Simulation summary

one cesium atom on free-standing monolayer 1H-WS$_2$ with oxygen in place of one sulfur of the upper face, at the energy maximum along the penetration reaction coordinate / r²SCAN+rVV10 / height above the sheet's mid-plane: -0.20 Å / Bader charge of Cs: 0.62 e / Hirshfeld moment of Cs: 0.08 μB / net spin moment: 1 μB / shortest Cs-O distance: 2.34 Å / shortest Cs-W distance: 2.44 Å
Nb$_4$N$_3$ [I4/mmm], interstitial Ir (Ir$_\text{i}$) diffusion / DFT (r2SCAN) / Bader charge of Ir (in the lowest state): -1.41 e / magnetic moment of Ir (in the lowest state): 0 μB / relaxation volume (in the lowest state): 17.5 Å³ / shortest Ir-Nb distance (in the lowest state): 2.34 Å
amorphous gallium-zinc oxide (1:1 Ga:Zn), O atom (bonded to 3 Ga; 3.16 Å from the defect) at an O vacancy (charge 0; the missing O was bonded to 1 Ga and 2 Zn; nearest metals Ga at 1.5 Å, Zn at 1.6 Å, Zn at 1.7 Å, Zn at 3.5 Å and Zn at 3.6 Å) / DFT (r2SCAN) (remark: not checked against measurements; a learned potential made the glass; with the core hole its sign may differ) / initial-state O 1s binding-energy shift (relative to its element's mean in the defect-free film): 0.28 eV / initial-state O 1s binding-energy shift (relative to the same atom without the defect): -0.20 eV
additional F atom in a-Ta$_{75}$Si$_{25}$, single cell, lowest-energy site, Ta neighbors at 2.06, 2.18, 2.21 and 2.25 Å / DFT (r2SCAN) (remark: a most stable site has a host atom moved to another place, and a lower one may have been missed; a learned potential made the glass) / vibrational frequency of F in the fixed host (lowest of three modes): 300 cm⁻¹ / vibrational frequency of F in the fixed host (middle of three modes): 390 cm⁻¹ / vibrational frequency of F in the fixed host (highest of three modes): 503 cm⁻¹
bare p(2×2) buckled-dimer (100) surface of silicon modified by adding 13.5 bromine atoms per square nanometer, recoil ejection of Si2Br5 from the surface, T = 0 K, supercell area 1.18 nm², one trajectory following a 1.925 eV outward normal recoil of the whole Si$_2$Br$_5$ species, with its Si atom 3.48 Å deeper than the topmost atom and 1 Si–Si bond to the surface / r²SCAN molecular dynamics (remark: may be off, as the trajectory didn't conserve energy well) / rise of the Si2Br5 (at 59.45 fs): 0.510 Å / rise of the Si2Br5 (at 138.94 fs): 1.01 Å / rise of the Si2Br5 (at 365.5 fs): 1.50 Å / rise of the Si2Br5 (at 683.47 fs): 2.01 Å / rise of the Si2Br5 (at 961.7 fs): 2.50 Å / rise of the Si2Br5 (at 1231.97 fs): 3.00 Å
α-cristobalite SiO$_2$(101) slab bearing 4.9 single silanols (≡Si-OH) per square nanometer of surface, band of the rock of CH3 bonded to N (mixed with the antisymmetric deformation of CH3 bonded to N; Si-N stretch of N bonded to two C and Si; the highest in wavenumber of 4 such; one mode per cell) at the reacting site after the step Hf-O-H* + SiH(NMe2)3 → Hf-O-SiH(NMe2)2* + HNMe2 (earlier: HfCl4 binds at O-H and loses Cl as HCl, then H2O replaces the grafted group's Cl with OH, releasing HCl (three times)), 1.6 nm² surface cell / r²SCAN+rVV10 (remark: such values missed their lab check in r2SCAN+rVV10; the product may have lower forms) / harmonic wavenumber: 1333 cm-1 / harmonic wavenumber with D in place of H: 1266 cm-1
gaseous Ir(MeCp), name: (methylcyclopentadienyl)iridium / binary-encounter-Bethe (BEB) theory on G0W0 levels//ωB97X-D3(BJ) (remark: not checked against measurements) / total electron-impact ionization cross section at 8 eV: 0.676 Å² / total electron-impact ionization cross section at 10 eV: 2.32 Å² / total electron-impact ionization cross section at 12 eV: 4.21 Å² / total electron-impact ionization cross section at 15 eV: 7.20 Å² / total electron-impact ionization cross section at 20 eV: 12.3 Å² / total electron-impact ionization cross section at 30 eV: 19.0 Å²
amorphous Ga-Zn oxide (Ga:Zn = 5:1), Ga atom (bonded to 5 O; 3.99 Å from the defect) at interstitial H (charge -1; as a hydroxyl; nearest metals Ga at 2.4 Å, Ga at 2.5 Å, Ga at 2.9 Å, Ga at 3.0 Å and Ga at 3.2 Å) / DFT (r2SCAN) (remark: such values missed their lab check; a learned potential made the glass; metals trap two of the electrons; includes a lasting rearrangement of the glass) / quadrupole coupling C_Q of ⁷¹Ga: -16.9 MHz / field-gradient asymmetry η: 0.37